Calculated properties

| formula | symmetry | theory | remark | energy of mixing from CdS and CdSe in the P63mc structure [meV/atom] |
|---|---|---|---|---|
| trigonal Cd$_6$SSe$_5$ | P31m, #157 | PET-OMat-S+D3(BJ) (machine-learned potential) | - | 1.361 |
| orthorhombic Cd$_3$S$_2$Se | Cmc2$_1$, #36 | B3LYP | doubtful: it includes the strain energy of another functional's geometry | 2.880 |
| Cd3Se2S | Cmc21 | AM05 | doubtful: it includes the strain energy of another functional's geometry | 2.230 |